DFT results

According to hybrid DFT (HSE06), the point defect Zn_La in A-La2O3 (charge -2, spin 1/2, about Cs symmetry, nucleus: La with 7 O at 2.39 to 2.73 Å, 5.54 Å from the atom with the most spin) (remark: this charge is never the stable one; the isotropic part lacks core polarization) has an isotropic HFCC for lanthanum-139 of 26.5 MHz and an anisotropic ¹³⁹La hyperfine coupling constant b (A∥ = a + 2b) of 0.92 MHz.
At the hybrid DFT (HSE06) level, the (La_Hf + N_O) complex in ordered Hf0.5Zr0.5O2 (Pc) (polar orthorhombic phase, Hf and Zr in alternate (001) planes, charge +1, spin 1/2, on the O site with 2 Hf and 2 Zr at a mean 2.19 Å, about C1 symmetry, nucleus: La with 7 O at 2.27 to 2.77 Å and 1 N at 2.64 Å, part of the defect, 2.64 Å from the atom with the most spin) (remark: this charge is never the stable one; the isotropic part lacks core polarization) shows an isotropic HFCC for lanthanum-139 of -9.41 MHz and an anisotropic ¹³⁹La hyperfine coupling constant b (A∥ = a + 2b) of -2.57 MHz.
At the DD-PBE0 on HSE06 geometries level, the point defect La_Hf in hafnon (HfSiO4) (charge +1, spin 1, about C1 symmetry, nucleus: La with 8 O at 2.31 to 2.46 Å, part of the defect, 4.84 Å from the atom with the most spin) (remark: the defect's images may have set the spin's place; the isotropic part lacks core polarization) shows an isotropic HFCC for lanthanum-139 of 12.1 MHz and an anisotropic ¹³⁹La hyperfine coupling constant b (A∥ = a + 2b) of -3.78 MHz.
According to r2SCAN on HSE06 geometries, La on Zr's site next to N on O's site in ZrSiO4 (I41/amd) (charge +1, spin 1/2, about C1 symmetry, nucleus: La with 7 O at 2.29 to 2.47 Å and 1 N at 2.64 Å, part of the defect, 2.64 Å from the atom with the most spin) (remark: a lower, rearranged state exists; the isotropic part lacks core polarization) has an isotropic HFCC for lanthanum-139 of 46.3 MHz and an anisotropic ¹³⁹La hyperfine coupling constant b (A∥ = a + 2b) of 26.3 MHz.
At the r2SCAN on HSE06 geometries level, the (La_Al + V_O) complex in corundum (Al2O3) (charge -1, spin 1/2, about C1 symmetry, nucleus: La with 9 O at 2.21 to 3.03 Å, part of the defect and with the most spin) (remark: hardly checked against measurements for such a metal; the orbital term is left out, and may be large; the isotropic part lacks core polarization) shows an isotropic HFCC for lanthanum-139 of 118 MHz and an anisotropic ¹³⁹La hyperfine coupling constant b (A∥ = a + 2b) of 26.0 MHz.